Calculations on N-doped Rh Σ5 (310)[001] symmetric tilt grain boundary (fcc) (1 solute atom per 0.91 nm²) with RPBE (remark: the same calculation in r2SCAN missed its lab check) yield a solute trapping energy at the most stable trap site relative to an interstitial site in bulk Rh, negative if trapped of -1.18 eV.